Computed values

## am-HfO2 with a surface OH concentration of 6.7 per nm², surface Hf atom (bonded to 6 O, and to 2 O of the adsorbate; 3.1 Å below the adsorbate-free surface's top heavy atom) beside reacted CF3COOH (split into C2F3O2 (on Hf) and H (on O)), adsorption density 0.84 nm⁻²
PBEsol ΔSCF on r2SCAN+rVV10 geometries results
remark: its lab check passed, but had no case like this; one small patch, and a learned potential made the glass; its calibration, in a metal, may not carry over; other products may be lower; less sure for a transition metal in a compound
Hf 4f7/2 BE (vs. E_vac of the adsorbate-free surface, one-point calibration to experiment): 20.62 eV

## GaN(0001) with 75% OH and 25% H2O on the top-layer Ga sites, Hf atom (in Cl3Hf; bonded to 3 Cl, and to 3 O of the surface) of the adsorbed product of the step O-H* + HfCl4 → O-HfCl3* + HCl, adsorption density 0.95 nm⁻²
PBEsol ΔSCF on r2SCAN+rVV10 geometries results
remark: its lab check passed, but had no case like this; the slab has an unscreened polarization field; the surface is metastable, as it has a lower form; the slab's own field lowers the top's lines by roughly 0.2 eV against the substrate's; its calibration, in a metal, may not carry over; the product may have lower forms; less sure for a transition metal in a compound
Hf 4f7/2 BE (vs. E_vac of the adsorbate-free surface, one-point calibration to experiment): 21.58 eV